Pb2SnZn3As3Sb3 in Cm, monoclinic was studied in DFT-HSE06, where its theoretical bandgap equals 0.00 eV. Within rev-vdW-DF2, Tl2O in R-3m, rhombohedral (+1.5% uniaxial deformation along [11-20]) is found to have a theoretical bandgap of 0.46 eV.